First-principles data

Pt<sub>8</sub>Al<sub>2</sub>Ge (C2/m); r2SCAN meta-GGA; Pt 5d orbital occupancy per atom: 9.0; occupied Pt 5d band centre relative to E<sub>F</sub>: -3.36 eV; Al 3p orbital occupancy per atom: 2.2; occupied Al 3p band centre relative to E<sub>F</sub>: -4.70 eV; Ge 4s orbital occupancy per atom: 1.4; occupied Ge 4s band centre relative to E<sub>F</sub>: -10.31 eV
Ba<sub>5</sub>As<sub>2</sub>O<sub>2</sub> (Ima2); r²SCAN+rVV10; O 2p orbital occupancy per atom: 5.3; occupied O 2p band center relative to the valence band maximum: -2.51 eV
La<sub>2</sub>RuZn (P2<sub>1</sub>/m); r2SCAN meta-GGA; La 5d orbital occupancy per atom: 2.3; occupied La 5d band centre relative to E<sub>F</sub>: -1.73 eV; La 4f orbital occupancy per atom: 0.2; occupied La 4f band centre relative to E<sub>F</sub>: -1.42 eV; Ru 4d orbital occupancy per atom: 7.5; occupied Ru 4d band centre relative to E<sub>F</sub>: -1.78 eV
NiIr2Ga3 (P-3m1); r2SCAN meta-GGA; Ga 4p orbital occupancy per atom: 2.2; occupied Ga 4p band centre relative to E<sub>F</sub>: -5.22 eV
Sc<sub>3</sub>TiNb<sub>3</sub>N<sub>8</sub> (R-3m); r2SCAN meta-GGA; N 2p orbital occupancy per atom: 4.1; occupied N 2p band centre relative to E<sub>F</sub>: -4.54 eV
C<sub>9</sub>H<sub>18</sub>Cl<sub>2</sub>N<sub>6</sub>OS (P-1); r²SCAN+rVV10; N 2p orbital occupancy per atom: 3.7; occupied N 2p band center relative to the valence band maximum: -5.53 eV; S 3p orbital occupancy per atom: 3.8; occupied S 3p band center relative to the valence band maximum: -2.98 eV; Cl 3p orbital occupancy per atom: 5.7; occupied Cl 3p band center relative to the valence band maximum: -1.02 eV
PtZnIn (P-62m); r2SCAN meta-GGA; In 5p orbital occupancy per atom: 2.3; occupied In 5p band centre relative to E<sub>F</sub>: -4.11 eV
Am<sub>2</sub>Zr<sub>7</sub>O<sub>16</sub> (R-3); r2SCAN meta-GGA; Am 6d orbital occupancy per atom: 0.9; occupied Am 6d band center relative to the valence band maximum: -6.21 eV; Am 5f orbital occupancy per atom: 6.8; occupied Am 5f band center relative to the valence band maximum: -0.42 eV; Zr 4d orbital occupancy per atom: 1.7; occupied Zr 4d band center relative to the valence band maximum: -7.08 eV
C<sub>8</sub>H<sub>14</sub>CdCl<sub>2</sub>N<sub>6</sub>O<sub>2</sub> (P-1); r²SCAN+rVV10; Cd 4d orbital occupancy per atom: 10; occupied Cd 4d band center relative to the valence band maximum: -6.62 eV; C 2p orbital occupancy per atom: 2.4; occupied C 2p band center relative to the valence band maximum: -5.51 eV; O 2p orbital occupancy per atom: 4.7; occupied O 2p band center relative to the valence band maximum: -2.94 eV
Ti<sub>3</sub>As<sub>2</sub> (Pnma); r2SCAN meta-GGA; Ti 3d orbital occupancy per atom: 3.0; occupied Ti 3d band centre relative to E<sub>F</sub>: -1.93 eV; As 4s orbital occupancy per atom: 1.5; occupied As 4s band centre relative to E<sub>F</sub>: -11.89 eV; As 4p orbital occupancy per atom: 3.9; occupied As 4p band centre relative to E<sub>F</sub>: -3.99 eV
CaIrGaAl3 (Pmma); r2SCAN meta-GGA; Al 3p orbital occupancy per atom: 2.2; occupied Al 3p band centre relative to E<sub>F</sub>: -3.30 eV
C<sub>6</sub>H<sub>9</sub>O<sub>9</sub>P<sub>3</sub> (P-1); r²SCAN+rVV10; C 2p orbital occupancy per atom: 3.0; occupied C 2p band center relative to the valence band maximum: -3.89 eV; H 1s orbital occupancy per atom: 0.5; occupied H 1s band center relative to the valence band maximum: -6.47 eV; P 3p orbital occupancy per atom: 1.3; occupied P 3p band center relative to the valence band maximum: -5.72 eV
Sr<sub>2</sub>MgRuO<sub>6</sub> (C2/m); r2SCAN meta-GGA; Ru 4d orbital occupancy per atom: 5.4; occupied Ru 4d band centre relative to E<sub>F</sub>: -5.06 eV; O 2p orbital occupancy per atom: 5.1; occupied O 2p band centre relative to E<sub>F</sub>: -2.76 eV
AgF<sub>2</sub> (Cmce); r2SCAN meta-GGA; Ag 4d orbital occupancy per atom: 9.3; occupied Ag 4d band center relative to the valence band maximum: -2.49 eV; F 2p orbital occupancy per atom: 5.6; occupied F 2p band center relative to the valence band maximum: -3.45 eV
C<sub>12</sub>H<sub>16</sub>CoN<sub>2</sub>O<sub>8</sub> (Imm2); r²SCAN+rVV10; C 2p orbital occupancy per atom: 2.5; occupied C 2p band center relative to the valence band maximum: -5.72 eV; O 2p orbital occupancy per atom: 4.9; occupied O 2p band center relative to the valence band maximum: -4.83 eV
Ca3Ag2Sn (P-3m1); r2SCAN meta-GGA; Ag 4d orbital occupancy per atom: 9.9; occupied Ag 4d band centre relative to E<sub>F</sub>: -4.95 eV; Sn 5s orbital occupancy per atom: 1.7; occupied Sn 5s band centre relative to E<sub>F</sub>: -7.22 eV; Sn 5p orbital occupancy per atom: 4.2; occupied Sn 5p band centre relative to E<sub>F</sub>: -1.70 eV